{"formula": "free-standing fluorite (Fm-3m) CeO2(100) slab with 6 cation layers", "case": "adsorbate density 1 NH3/29 Å² on each face", "xc": "LDA on r²SCAN+rVV10 geometries", "remark": "not checked against measurements", "surface energy (mean of both faces, relative to the crystal and free NH3 at 0 K) [J/m^2]": 1.20, "energy relative to the bulk cubic (fluorite, Fm-3m) phase and free NH3 at 0 K [meV per cation]": 367.1, "average adsorption energy E_ads per NH3 molecule, referenced to the clean slab (negative if favourable) [eV]": -1.313}
{"formula": "unimolecular decomposition SOCl2⁻ → Cl⁻ + SOCl in vacuum", "xc": "ωB97M-V//ωB97X-D3(BJ)", "remark": "not checked against measurements", "dissociation energy D_0 [eV]": 1.02}
{"formula": "I_ad on Ru(0001)", "xc": "rev-vdW-DF2", "d(I_ads–Ru_surf), shortest [angstrom]": 2.72}
{"formula": "c-Si", "case": "complex of sulfur on a lattice site and boron on a lattice site, charge 0, spin 1/2, about C3v symmetry, nucleus: B with 3 Si at 2.02 Å, part of the defect and with the most spin", "xc": "r²SCAN on HSE06 geometries", "remark": "probably depends on the cell's size", "¹¹B quadrupolar coupling constant CQ [MHz]": 3.06, "integrated spin magnetization in the atom's Voronoi volume [electrons]": 0.285}
{"formula": "TiSi2", "sg": "Fddd", "case": "Ti vacancy, with a the shortest axis and c the longest", "xc": "PBEsol", "remark": "the same calculation in r2SCAN missed its lab check on diffusion in compounds", "defect formation energy (effective), E_f^eff, for the on-stoichiometry crystal at 300 °C [eV]": 2.54}
{"formula": "monoclinic HfO2", "case": "sulfur-for-oxygen substitution, 4e Wyckoff site with mixed coordination by hafnium (3) and oxygen (1), ⟨d⟩ = 2.19 Å over all neighbours", "xc": "DD-RSH-CAM", "remark": "an unsure finite-size correction", "(+6/+4) defect level above the top of the valence band [eV]": 1.80, "(+6/+4) defect level below the bottom of the conduction band [eV]": 4.99}
{"formula": "gaseous Ti(OH)4", "case": "name: tetrahydroxotitanium", "xc": "ωB97M-V without VV10//ωB97X-D3(BJ)", "remark": "not checked against measurements", "electronic contribution to the mean static polarizability [Å^3]": 8.00}
{"formula": "diamond (C)", "case": "germanium–vacancy pair, total magnetic moment 1 μB for q = +1 and 2 μB for q = 0", "xc": "HISS", "remark": "such values missed their lab check", "classical (Franck-Condon) emission energy for radiative electron capture at charge +1 [eV]": 5.56, "E_abs for electron photoemission to the conduction band from q = 0 (vertical) [eV]": 5.71, "Eem for hole capture at q = 0 (vertical, if radiative) [eV]": 0.31, "vertical photoionisation energy for hole release from charge state +1 [eV]": 0.46}
{"formula": "reaction N2* → 2 N* on Si-terminated CoSi2(111) precovered with 16.1 Si per nm²", "case": "cell cross-section 1.12 nm^2", "xc": "harmonic transition-state theory on r²SCAN+rVV10//rev-vdW-DF2", "remark": "the same calculation in rev-vdW-DF2 missed its lab check on clean surfaces' barriers; the surface itself rearranges; the products may have a lower form, or attract", "log10 of the reverse reaction rate per site in s⁻¹ at unit coverages and 300 °C": 2.2}
{"formula": "N-substituted 4H-SiC (P63mc, dopant concentration 3.8×10²⁰ cm⁻³, 0.781% of C positions)", "case": "ordered neutral h-site dopants, 4 Si neighbors, undoped-host lattice (r2SCAN), site sym. 3m, w/o SOC", "xc": "r²SCAN", "remark": "the same calculation in HSE06 missed its lab check; another form is close in energy, and other methods may prefer it", "calculated shift in bandgap energy from the undoped to the doped crystal (host-like band edges) [eV]": -0.007}
{"formula": "electron-impact ion-pair formation from gas-phase CrO2Br2 giving CrO2Br⁺ and Br⁻", "xc": "PBE0-D3(BJ)//ωB97X-D3(BJ)", "remark": "not checked against measurements; a ground state's spin is unsure", "0 K thermochemical limit for the reaction [eV]": 9.60}
{"formula": "fluorinated monoclinic ZrO2(-111), with 18.0 F per nm²", "case": "reaction Zr* + 4 F* + 3 HCl(g) → Zr vacancy + ZrFCl3(g) + 3 HF(g) at a top Zr atom (originally bonded to already come out onto the surface, 6.4 Å from its site, and has 6 F), in a rebuilt form of the surface, 1.33 nm² cell", "xc": "RPBE//r²SCAN+rVV10", "remark": "r2SCAN+rVV10 missed its lab check on which materials etch; the surface has many rebuilt forms, and lower ones may exist; the surface is metastable, as it has a lower form", "overall reaction energy, normalized per atom removed [eV]": 1.62}
{"formula": "TiO2 (rutile phase, 8-f.u. supercell, 1 Ti replaced with Hf)", "case": "(110) thin film commensurately strained to MoO2, film space group Cm", "xc": "r²SCAN+rVV10", "remark": "not checked against measurements; for one orientation of the dopants", "deformation energy vs. the unstressed lattice [meV per formula unit]": 229.3, "mean in-plane stress σ∥ (tension positive) [GPa]": -13.2, "in-plane strain εa imposed through the basal lattice constant (tensile > 0) [%]": 4.92, "in-plane film strain due to the mismatch in c (positive if tensile) [%]": -6.90}
{"formula": "bare W(110) vs. methylated amorphous SiO2 standing in for SiOCH, σ(Si-CH3) = 2.8 nm⁻², σ(OH) = 1.4 nm⁻²", "case": "initial uptake of tetrakis(dimethylamido)hafnium after the inhibitor bis(dimethylamino)dimethylsilane (100 Pa; a layer with a one-molecule gap in each cell wherever it stays, which leaves SiOCH with none), precursor gas at 10 Pa", "xc": "transition-state theory on rev-vdW-DF2//r²SCAN+rVV10 (no better than guessing on published processes)", "remark": "this method missed its lab check on sticking probabilities; first steps on ideal surfaces, not a film's selectivity; one patch of a glass that a learned potential made; the slab may have a lower form; this approach missed its lab check on selectivity; uptake on SiOCH may be too high; uptake on W(110) may be too high", "log10 of the uptake rate ratio of W(110) to SiOCH at 150 °C": 0.0, "log10 of the uptake rate ratio of W(110) to SiOCH at 250 °C": 0.0, "log10 of the uptake rate ratio of W(110) to SiOCH at 350 °C": 0.0}
{"formula": "wurtzite GaN co-doped with Ca (8.33% of cation sites) and Hf (8.33% of cation sites)", "case": "(0001) film, +2% biaxial strain, one Ga40Ca4Hf4N48 SQS, single-domain", "xc": "PBEsol", "remark": "not checked against measurements", "C11 [GPa]": 259, "C12 [GPa]": 105, "C13 [GPa]": 96, "C33 [GPa]": 249, "C44 [GPa]": 81}
{"formula": "the gas-phase dissociative electron attachment e⁻ + GaHEt → GaH + C2H5⁻", "xc": "ωB97M-V//ωB97X-D3(BJ)", "remark": "not checked against measurements", "0 K thermochemical limit for the reaction [eV]": 1.46}
{"formula": "formation of solid MoSi2 from Mo(CO)6(g), 2 SiHCl3(g) and 2 H2(g) with release of 6 CO(g) and 6 HCl(g)", "xc": "ωB97M(2) with measured sublimation enthalpies and rev-vdW-DF2's formation energy of the solid", "remark": "the same calculation in ωB97M-V missed its lab check", "ΔHr at 298 K [eV]": 6.03}
{"formula": "interstitial H near the Si(110)/SiO2 interface", "case": "0.0 Å into the Si from interface 2, bonded to 1 O at charge +1, bonded to 1 Si at charge -1, Fermi level at the VBM of Si, against H2 molecules", "xc": "HISS", "remark": "one site in one model; not checked against measurements", "formation energy, charge state -1 [eV]": 2.47}
{"formula": "In substituting for Se in free-standing monolayer 2H-MoSe2", "xc": "HSE06", "remark": "a lower bound, as the guest's own compounds aren't counted; not checked against measurements", "defect formation energy in the neutral charge state, Mo-rich limit, elemental solid In reference [eV]": 1.74, "defect formation energy in the neutral charge state, Se-rich limit, elemental solid In reference [eV]": 2.90}
{"formula": "alpha-Al2O3", "case": "carbon-for-aluminum substitution, charge 0, spin 1/2, about C3 symmetry, nucleus: Al with 6 O at 1.86 to 1.96 Å, 5.72 Å from the atom with the most spin, mean of 3 alike", "xc": "r²SCAN on HSE06 geometries", "²⁷Al nuclear quadrupole coupling constant (NQCC) [MHz]": 1.75, "integrated spin magnetization in the atom's Voronoi volume [electrons]": 0.001}
{"formula": "gaseous Sn(tBu)(NMe2)2⁺", "case": "singlet, cation of: (tert-butyl)bis(dimethylamido)tin", "xc": "ωB97X-D3(BJ)", "Hirshfeld charge of the tin atom [e]": 0.74, "Hirshfeld charge on the tert-butyl group [e]": 0.20, "Hirshfeld fragment charge of each dimethylamide ligand [e]": 0.03}
{"formula": "bare TiN(100)", "case": "reaction [C5H4N]* + Mo(PhEt)2 → [C5H4N]Mo(PhEt)* + PhEt (Mo(PhEt)2 = bis(ethylbenzene)molybdenum) at a full inhibitor layer of pyridine (bound by pyridine → C5H4N* + ½ H2; 4.5 per nm²), 1.78 nm² cell", "xc": "r²SCAN+rVV10", "remark": "not checked against measurements; from a constrained structure, not a true saddle; its electronic state is in doubt", "activation energy from the adsorbed state [eV]": 6.10}
{"formula": "an adatom of O on free-standing monolayer 1T-ZrSe2", "xc": "rev-vdW-DF2", "remark": "a lower state was found", "lowest-energy charge state for a mid-gap Fermi level [e]": -1}
{"formula": "gas-phase reaction TiBr4 → TiBr3 + Br", "xc": "optB88-vdW//PBE0-D3(BJ)", "remark": "not checked against measurements", "reaction enthalpy at 298 K [kJ mol⁻¹]": 348.6}
{"formula": "OH-terminated amorphous TiO2 (4.1 OH nm⁻²)", "case": "reaction O-H* + HfCpCl3 → O-Hf(C5H5)Cl2* + HCl (HfCpCl3 = trichloro(cyclopentadienyl)hafnium), simulation cell cross-section 1.46 nm²", "xc": "rev-vdW-DF2//r²SCAN+rVV10", "remark": "not checked against measurements; one patch of a glass that a learned potential made", "energy of the adsorbed products relative to the separated reactants [eV]": -1.05, "overall reaction energy, separated reactants to separated products [eV]": -0.61, "desorption energy E_des of the gas-phase product [eV]": 0.43}
{"formula": "gaseous W(OH)3⁻", "case": "triplet, anion of: trihydroxotungsten", "xc": "ωB97X-D3(BJ)", "zero-point energy EZP [eV]": 1.061, "lowest harmonic wavenumber ν̃_min [1/cm]": 156, "highest harmonic vibrational frequency [1/cm]": 3742}
{"formula": "pair of neutral Cu and Rb atoms in vacuum", "case": "interaction energy as a fraction of the bare internuclear repulsion, lowest state identified", "xc": "scalar-relativistic r²SCAN", "remark": "not checked against measurements", "screening function φ(0.6 Å)": 0.0376, "screening function φ(0.7 Å)": 0.0248, "screening function φ(0.8 Å)": 0.0160, "screening function φ(0.9 Å)": 0.0106, "screening function φ(1 Å)": 0.00723, "screening function φ(1.1 Å)": 0.00501}
{"formula": "a-InGaZnO (In:Ga:Zn = 1:1:4)", "case": "O atom (bonded to 4 Zn; to 1 In and 3 Zn without the defect; 2.78 Å from the defect) at interstitial H (charge -1; as a hydroxyl; nearest metals Zn at 2.2 Å, Zn at 2.7 Å, In at 2.7 Å, Zn at 2.7 Å and Zn at 2.8 Å)", "xc": "r²SCAN", "remark": "such values missed their lab check; a learned potential made the glass; it may ionize in a larger cell; metals trap two of the electrons, and in HSE06 such forms are almost never as stable as charge +1", "oxygen-17 quadrupolar coupling C_Q [MHz]": -2.11, "electric-field-gradient (EFG) asymmetry η": 0.71}
{"formula": "gas-phase ion-pair formation e⁻ + SnH2(iPr) → SnH(iPr)⁺ + H⁻ + e⁻", "xc": "B2GP-PLYP-D3(BJ)//ωB97X-D3(BJ)", "remark": "not checked against measurements", "0 K thermochemical limit for the reaction [eV]": 8.99}
{"formula": "N(Si)2 dangling-bond defect near the interfaces of Si3N4 with the polar faces of GaN", "case": "2.4 Å into the amorphous Si3N4 from interface 2, the N face, (000-1), of GaN against Si3N4, total charge 0, reaction: N-H + H′2 → N-H′ + HH′", "xc": "r²SCAN + harmonic transition-state theory", "remark": "one path at one site in one model; an end point may not be fully relaxed; more than one step, with one saddle converged; only H's modes are counted; no tunnelling; not checked against measurements", "kinetic isotope effect on the reverse rate constant, kH/kD, at 125 °C": 2.1, "kinetic isotope effect on the reverse rate constant, kH/kD, at 400 °C": 2.0}
{"formula": "Ru on the Sc sublattice at the Σ5 (310)[001] symmetric tilt GB of Cu3Au-type Al3Sc", "case": "on a Sc site at a distance of 1.9 Å from the grain boundary plane, 1 solute atom per 1.06 nm² of boundary", "xc": "r²SCAN", "remark": "not checked against measurements", "solute segregation energy, referenced to a substitutional site in bulk Al3Sc (negative values favour segregation) [eV]": -0.81}
{"formula": "loss of one O atom from adsorbed HCOOH to the Mo(110) surface, leaving CHOH* and O*, at a chlorine precoverage of 8.9 atoms per nm²", "case": "cell cross-section 1.12 nm^2", "xc": "r²SCAN+rVV10//rev-vdW-DF2", "remark": "the same calculation in rev-vdW-DF2 missed its lab check on clean surfaces' barriers; the layer rearranges into a higher form than its reference, and a lower one may exist; any barrier to entering the layer is left out", "saddle-point energy with respect to the gaseous reactant [eV]": -0.01}